{"formula": "pair of bare Ru(0001) and, as its reference, amorphous TiO2 with 4.1 OH/nm²", "case": "initial uptake of tetrakis(dimethylamido)titanium after the inhibitor (dimethylamino)trimethylsilane (100 Pa; a layer with a one-molecule gap in each cell wherever it stays), under 10 Pa of precursor", "xc": "transition-state theory on rev-vdW-DF2//r2SCAN+rVV10 (no better than guessing on published processes)", "remark": "this method missed its lab check on sticking probabilities; first steps on ideal surfaces, not a film's selectivity; one patch of a glass that a learned potential made; this approach missed its lab check on selectivity; uptake on Ru(0001) may be too high; uptake on TiO2 may be too high", "log10 of the uptake selectivity for Ru(0001) over TiO2 (ratio of rates) at 150 °C": 0.2, "log10 of the uptake selectivity for Ru(0001) over TiO2 (ratio of rates) at 250 °C": 1.5, "log10 of the uptake selectivity for Ru(0001) over TiO2 (ratio of rates) at 350 °C": 2.6}